First-principles data

Crystal & Space group & Functional & Bulk elastic modulus [GPa] \\
\hline
RbNaAuBi & Ama2 & GGA-PBEsol & 18 \\
SrRuRhAs2 & I-4m2 & PET-MAD-S 1.6 (machine-learned potential) & 78 \\
Sr2Au2ZnSi5 & Amm2 & PET-OMat-S (machine-learned potential) & 70 \\
Ba2AuO2Br & R-3m & GGA-PBEsol & 46 \\
W2VC2Si & Cm & SevenNet-l3i5 (machine-learned potential) & 192 \\
CaLaIrGa & Amm2 & HSE06 & 59 \\
ZrAuPb & P-6m2 & HSE06 & 105 \\
Nb2IrPt5 & I4/mmm & HSE06 & 291 \\